With binary-encounter-Bethe (BEB) theory on G0W0 levels//ωB97X-D3(BJ), we obtain for gaseous RuCl2(CO)4 (name: tetracarbonyldichlororuthenium) (remark: not checked against measurements) a total electron-impact ionization cross section at 70 eV of 23.9 Å², a total electron-impact ionization cross section at 100 eV of 23.7 Å², a total electron-impact ionization cross section at 200 eV of 19.5 Å², a total electron-impact ionization cross section at 500 eV of 11.8 Å² and a total electron-impact ionization cross section at 1000 eV of 7.24 Å².

With binary-encounter-Bethe (BEB) theory on G0W0 levels//ωB97X-D3(BJ), we obtain for gaseous ZnCl(Me-amd) (name: chloro(N,N'-dimethylacetamidinato)zinc) (remark: not checked against measurements) a total electron-impact ionization cross section at 70 eV of 20.8 Å², a total electron-impact ionization cross section at 100 eV of 20.6 Å², a total electron-impact ionization cross section at 200 eV of 17.1 Å², a total electron-impact ionization cross section at 500 eV of 10.5 Å² and a total electron-impact ionization cross section at 1000 eV of 6.56 Å².

With binary-encounter-Bethe (BEB) theory on G0W0 levels//ωB97X-D3(BJ), we obtain for gaseous CHCl=CHCl (name: (Z)-1,2-dichloroethylene) (remark: not checked against measurements) a total electron-impact ionization cross section at 70 eV of 11.4 Å², a total electron-impact ionization cross section at 100 eV of 11.0 Å², a total electron-impact ionization cross section at 200 eV of 8.52 Å², a total electron-impact ionization cross section at 500 eV of 4.91 Å² and a total electron-impact ionization cross section at 1000 eV of 2.95 Å².

With binary-encounter-Bethe (BEB) theory on G0W0 levels//ωB97X-D3(BJ), we obtain for gaseous Mo(O)H (name: hydridooxomolybdenum) (remark: not checked against measurements) a total electron-impact ionization cross section at 70 eV of 7.59 Å², a total electron-impact ionization cross section at 100 eV of 7.42 Å², a total electron-impact ionization cross section at 200 eV of 6.01 Å², a total electron-impact ionization cross section at 500 eV of 3.61 Å² and a total electron-impact ionization cross section at 1000 eV of 2.21 Å².

Calculations on gaseous BiBr2 (name: bismuth dibromide) with binary-encounter-Bethe (BEB) theory on G0W0 levels//ωB97X-D3(BJ) (remark: not checked against measurements) yield a total electron-impact ionization cross section at 70 eV of 13.8 Å², a total electron-impact ionization cross section at 100 eV of 12.6 Å², a total electron-impact ionization cross section at 200 eV of 9.12 Å², a total electron-impact ionization cross section at 500 eV of 4.98 Å² and a total electron-impact ionization cross section at 1000 eV of 2.93 Å².

With binary-encounter-Bethe (BEB) theory on G0W0 levels//ωB97X-D3(BJ), we obtain for gaseous InMeF (name: fluoro(methyl)indium) (remark: not checked against measurements) a total electron-impact ionization cross section at 70 eV of 8.69 Å², a total electron-impact ionization cross section at 100 eV of 8.75 Å², a total electron-impact ionization cross section at 200 eV of 7.44 Å², a total electron-impact ionization cross section at 500 eV of 4.69 Å² and a total electron-impact ionization cross section at 1000 eV of 2.94 Å².

With binary-encounter-Bethe (BEB) theory on G0W0 levels//ωB97X-D3(BJ), we obtain for gaseous Fe(NO)2 (name: dinitrosyliron) (remark: not checked against measurements; spin-contaminated) a total electron-impact ionization cross section at 70 eV of 10.1 Å², a total electron-impact ionization cross section at 100 eV of 10.4 Å², a total electron-impact ionization cross section at 200 eV of 9.18 Å², a total electron-impact ionization cross section at 500 eV of 5.97 Å² and a total electron-impact ionization cross section at 1000 eV of 3.79 Å².

With binary-encounter-Bethe (BEB) theory on G0W0 levels//ωB97X-D3(BJ), we obtain for gaseous phenol (remark: not checked against measurements) a total electron-impact ionization cross section at 70 eV of 15.7 Å², a total electron-impact ionization cross section at 100 eV of 15.4 Å², a total electron-impact ionization cross section at 200 eV of 12.3 Å², a total electron-impact ionization cross section at 500 eV of 7.26 Å² and a total electron-impact ionization cross section at 1000 eV of 4.42 Å².

Calculations on gaseous GeCl3(Me-amd) (name: trichloro(N,N'-dimethylacetamidinato)germane) with binary-encounter-Bethe (BEB) theory on G0W0 levels//ωB97X-D3(BJ) (remark: not checked against measurements) yield a total electron-impact ionization cross section at 70 eV of 28.7 Å², a total electron-impact ionization cross section at 100 eV of 27.7 Å², a total electron-impact ionization cross section at 200 eV of 21.6 Å², a total electron-impact ionization cross section at 500 eV of 12.5 Å² and a total electron-impact ionization cross section at 1000 eV of 7.50 Å².

Calculations on gaseous GeMe3(dmp) (name: (3-dimethylaminopropyl)trimethylgermane) with binary-encounter-Bethe (BEB) theory on G0W0 levels//ωB97X-D3(BJ) (remark: not checked against measurements) yield a total electron-impact ionization cross section at 70 eV of 31.1 Å², a total electron-impact ionization cross section at 100 eV of 29.9 Å², a total electron-impact ionization cross section at 200 eV of 23.3 Å², a total electron-impact ionization cross section at 500 eV of 13.4 Å² and a total electron-impact ionization cross section at 1000 eV of 8.08 Å².

Calculations on gaseous LaCp2(SH) (name: bis(cyclopentadienyl)(sulfanyl)lanthanum) with binary-encounter-Bethe (BEB) theory on Hartree-Fock orbitals with an ωB97M-V threshold (remark: not checked against measurements) yield a total electron-impact ionization cross section at 70 eV of 30.8 Å², a total electron-impact ionization cross section at 100 eV of 29.5 Å², a total electron-impact ionization cross section at 200 eV of 23.0 Å², a total electron-impact ionization cross section at 500 eV of 13.3 Å² and a total electron-impact ionization cross section at 1000 eV of 8.00 Å².

Calculations on gaseous RhMe2 (name: dimethylrhodium) with binary-encounter-Bethe (BEB) theory on G0W0 levels//ωB97X-D3(BJ) (remark: not checked against measurements) yield a total electron-impact ionization cross section at 70 eV of 14.7 Å², a total electron-impact ionization cross section at 100 eV of 14.2 Å², a total electron-impact ionization cross section at 200 eV of 11.3 Å², a total electron-impact ionization cross section at 500 eV of 6.64 Å² and a total electron-impact ionization cross section at 1000 eV of 4.03 Å².

Calculations on gaseous CrBr2 (name: chromium dibromide) with binary-encounter-Bethe (BEB) theory on G0W0 levels//ωB97X-D3(BJ) (remark: not checked against measurements) yield a total electron-impact ionization cross section at 70 eV of 12.0 Å², a total electron-impact ionization cross section at 100 eV of 11.5 Å², a total electron-impact ionization cross section at 200 eV of 9.05 Å², a total electron-impact ionization cross section at 500 eV of 5.32 Å² and a total electron-impact ionization cross section at 1000 eV of 3.23 Å².

Calculations on gaseous GaBr2 (name: gallium dibromide) with binary-encounter-Bethe (BEB) theory on G0W0 levels//ωB97X-D3(BJ) (remark: not checked against measurements) yield a total electron-impact ionization cross section at 70 eV of 11.6 Å², a total electron-impact ionization cross section at 100 eV of 10.9 Å², a total electron-impact ionization cross section at 200 eV of 8.39 Å², a total electron-impact ionization cross section at 500 eV of 4.96 Å² and a total electron-impact ionization cross section at 1000 eV of 3.06 Å².

With binary-encounter-Bethe (BEB) theory on G0W0 levels//ωB97X-D3(BJ), we obtain for gaseous RuH(PF3)3 (name: hydridotris(trifluorophosphine)ruthenium) (remark: not checked against measurements) a total electron-impact ionization cross section at 70 eV of 22.9 Å², a total electron-impact ionization cross section at 100 eV of 23.9 Å², a total electron-impact ionization cross section at 200 eV of 21.2 Å², a total electron-impact ionization cross section at 500 eV of 13.6 Å² and a total electron-impact ionization cross section at 1000 eV of 8.59 Å².

Calculations on gaseous Se(NEtMe)(OH) (name: (ethylmethylamido)(hydroxo)selenium) with binary-encounter-Bethe (BEB) theory on G0W0 levels//ωB97X-D3(BJ) (remark: not checked against measurements) yield a total electron-impact ionization cross section at 70 eV of 17.6 Å², a total electron-impact ionization cross section at 100 eV of 17.1 Å², a total electron-impact ionization cross section at 200 eV of 13.5 Å², a total electron-impact ionization cross section at 500 eV of 7.91 Å² and a total electron-impact ionization cross section at 1000 eV of 4.79 Å².

With binary-encounter-Bethe (BEB) theory on G0W0 levels//ωB97X-D3(BJ), we obtain for gaseous AsHF (name: fluorohydridoarsenic) (remark: not checked against measurements) a total electron-impact ionization cross section at 70 eV of 5.19 Å², a total electron-impact ionization cross section at 100 eV of 5.10 Å², a total electron-impact ionization cross section at 200 eV of 4.13 Å², a total electron-impact ionization cross section at 500 eV of 2.48 Å² and a total electron-impact ionization cross section at 1000 eV of 1.52 Å².

With binary-encounter-Bethe (BEB) theory on G0W0 levels//ωB97X-D3(BJ), we obtain for gaseous AsH(NHMe)2 (name: bis(methylamino)arsine) (remark: not checked against measurements) a total electron-impact ionization cross section at 70 eV of 15.9 Å², a total electron-impact ionization cross section at 100 eV of 15.3 Å², a total electron-impact ionization cross section at 200 eV of 11.9 Å², a total electron-impact ionization cross section at 500 eV of 6.91 Å² and a total electron-impact ionization cross section at 1000 eV of 4.16 Å².

Calculations on gaseous SnMe2(CF3) (name: dimethyl(trifluoromethyl)tin) with binary-encounter-Bethe (BEB) theory on G0W0 levels//ωB97X-D3(BJ) (remark: not checked against measurements) yield a total electron-impact ionization cross section at 70 eV of 15.0 Å², a total electron-impact ionization cross section at 100 eV of 14.9 Å², a total electron-impact ionization cross section at 200 eV of 12.4 Å², a total electron-impact ionization cross section at 500 eV of 7.55 Å² and a total electron-impact ionization cross section at 1000 eV of 4.66 Å².

With binary-encounter-Bethe (BEB) theory on G0W0 levels//ωB97X-D3(BJ), we obtain for gaseous BH(OH) (name: hydrido(hydroxo)boron) (remark: not checked against measurements) a total electron-impact ionization cross section at 70 eV of 4.33 Å², a total electron-impact ionization cross section at 100 eV of 4.26 Å², a total electron-impact ionization cross section at 200 eV of 3.46 Å², a total electron-impact ionization cross section at 500 eV of 2.07 Å² and a total electron-impact ionization cross section at 1000 eV of 1.27 Å².

Calculations on gaseous SiI(OMe)2 (name: iododimethoxosilicon) with binary-encounter-Bethe (BEB) theory on G0W0 levels//ωB97X-D3(BJ) (remark: not checked against measurements) yield a total electron-impact ionization cross section at 70 eV of 17.8 Å², a total electron-impact ionization cross section at 100 eV of 17.1 Å², a total electron-impact ionization cross section at 200 eV of 13.4 Å², a total electron-impact ionization cross section at 500 eV of 7.78 Å² and a total electron-impact ionization cross section at 1000 eV of 4.70 Å².

With binary-encounter-Bethe (BEB) theory on G0W0 levels//ωB97X-D3(BJ), we obtain for gaseous Pt(CO)2(PH3) (name: dicarbonyl(phosphine)platinum) (remark: not checked against measurements) a total electron-impact ionization cross section at 70 eV of 18.3 Å², a total electron-impact ionization cross section at 100 eV of 17.9 Å², a total electron-impact ionization cross section at 200 eV of 14.4 Å², a total electron-impact ionization cross section at 500 eV of 8.63 Å² and a total electron-impact ionization cross section at 1000 eV of 5.27 Å².

Calculations on gaseous InMe2(OAc) (name: (acetato)dimethylindium) with binary-encounter-Bethe (BEB) theory on G0W0 levels//ωB97X-D3(BJ) (remark: not checked against measurements) yield a total electron-impact ionization cross section at 70 eV of 18.6 Å², a total electron-impact ionization cross section at 100 eV of 18.5 Å², a total electron-impact ionization cross section at 200 eV of 15.2 Å², a total electron-impact ionization cross section at 500 eV of 9.29 Å² and a total electron-impact ionization cross section at 1000 eV of 5.73 Å².

Calculations on gaseous Bi(OMe)3 (name: trimethoxobismuth) with binary-encounter-Bethe (BEB) theory on G0W0 levels//ωB97X-D3(BJ) (remark: not checked against measurements) yield a total electron-impact ionization cross section at 70 eV of 19.2 Å², a total electron-impact ionization cross section at 100 eV of 18.9 Å², a total electron-impact ionization cross section at 200 eV of 15.3 Å², a total electron-impact ionization cross section at 500 eV of 9.10 Å² and a total electron-impact ionization cross section at 1000 eV of 5.54 Å².